Simulation summary

## Rb2PtF4Cl2 in I4/mmm, No. 139, fixed Cs2PtF4Cl2 cell
PBEsol results
lowest zone-center optical phonon frequency (negative if imaginary): -67.65 cm-1
ε∞ (isotropic average): 2.569
long-wavelength index of refraction (isotropic average): 1.603
birefringence Δn (ne − no): 0.160

## YNaSSe in Cmm2, No. 35, fixed YAgSSe cell
HSE06 results
lowest zone-center optical phonon frequency (negative if imaginary): -59.05 cm-1

## CsCdP in P-6m2
PET-OMat-S (machine-learned potential) results
lowest zone-center optical phonon frequency (negative if imaginary): 56.04 cm-1

## TiPt2S3Se3 in Cm, No. 8, fixed HfPt2S3Se3 cell
rVV10 results
lowest zone-center optical phonon frequency (negative if imaginary): -38.99 cm-1

## BaZrF6 in Cmme, No. 67, under biaxial strain of -1.5% in the (001) plane
HSE06 results
lowest zone-center optical phonon frequency (negative if imaginary): 37.09 cm-1

## Na2MgZrSe4 in P2/m
MACE-MPA-0 (machine-learned potential) results
lowest zone-center optical phonon frequency (negative if imaginary): 63.53 cm-1

## Pb2MgSnTe4 in P4mm, No. 99, fixed Pb2CdSnTe4 cell
r2SCAN results
lowest zone-center optical phonon frequency (negative if imaginary): -69.05 cm-1

## MgHfPtZn in F-43m, No. 216, under biaxial strain of -0.75% in the (001) plane
MACE-MPA-0 (machine-learned potential) results
lowest zone-center optical phonon frequency (negative if imaginary): 90.02 cm-1